Q: What does r2SCAN+rVV10 give for polar orthorhombic (Pca21) Hf0.5Zr0.5O2 with Ga on 6.25% of the cation sites and P on 6.25% of the cation sites (stress-free, one quasi-random Hf14Zr14Ga2P2O64 cell, single domain, axis 1 the long one and 3 along the polarization as counted from fluorite) (remark: functionals disagree widely)?
A: The frozen-ion piezoelectric constant e33 is 0.47 C/m2 and the e33^int is -1.25 C/m2.